DFT results

We ran r2SCAN+rVV10 on a sheet of CoSe (two layers, parallel, Se over a hollow) and found that its a is 3.684 Å, its mean nearest-neighbour distance is 2.263 Å, its thickness between the outermost atoms is 9.235 Å and its vertical separation of the two layer centers is 6.184 Å. When Al3Ni2CoPt2 (R3m) is calculated with HISS, the DOS within ~0.4 eV of E_F is 0.221 states/eV per atom, the spin polarization around the Fermi energy is -1.03 % and the largest local magnetic moment (spin contribution) is 2.442 Bohr magnetons.